DFT results

r²SCAN+rVV10 gives plutonyl sulfate [P-1, triclinic] a formation enthalpy of -2.1 eV per atom.

r²SCAN+rVV10 predicts that Ba1 Ga4 La3 [Pmmn, orthorhombic] has a formation enthalpy of -0.6 eV per atom.

r²SCAN predicts that Ba1 Ga2 Mg2 N4 [P4/m, tetragonal] has a formation enthalpy of -0.8 eV per atom.

r²SCAN+rVV10 predicts that Au1 Bi3 Pd1 [Pm, monoclinic] has a formation enthalpy of -0.1 eV per atom.

r²SCAN predicts that As3 Ba1 Rh6 Si1 [P-6m2, hexagonal] has a formation enthalpy of -0.7 eV per atom.

GGA-PBEsol gives magnesium antimonide [P31m, trigonal] a formation enthalpy of -0.2 eV per atom. When Mg3Sb2 (P-3m1) is measured, the formation enthalpy is -71.7 kcal/mol, or -0.622 eV/atom (298 K).

r²SCAN+rVV10 predicts that Bi2S [P-3m1] has a formation enthalpy of -0.2 eV per atom.

r²SCAN+U+rVV10 gives Mo9 Ni5 O32 [P2, monoclinic] a formation enthalpy of -1.7 eV per atom.

r²SCAN+rVV10 gives Al1 In1 O3 [Pnma, orthorhombic] a formation enthalpy of -2.6 eV per atom.

r²SCAN gives Ac4Sb3F3 [R-3m] a formation enthalpy of -2.6 eV per atom.

r²SCAN gives Li6 Nb2 O7 [P-1, triclinic] a formation enthalpy of -2.4 eV per atom.

r²SCAN gives La2Cr2Co12Si3 [R-3m] a formation enthalpy of -0.1 eV per atom.

r²SCAN predicts that Li6CdGe3Te2Se4S4 [C2] has a formation enthalpy of -0.9 eV per atom.

HSEsol gives Ag15 Ba16 H1 P1 Sb15 [Cm, monoclinic] a formation enthalpy of -0.9 eV per atom.

r²SCAN+rVV10 gives Cs3SnPo3 [C2/m] a formation enthalpy of -0.9 eV per atom.

r²SCAN gives Ir2 Sb4 Sn1 Te1 [Pnnm, orthorhombic] a formation enthalpy of -0.4 eV per atom.